DFT results

Q: What does r2SCAN+rVV10 give for a (001) slab of triclinic (NO)(B2F7) (P1, no. 1)?
A: The surface energy γ is 0.22 J/m^2.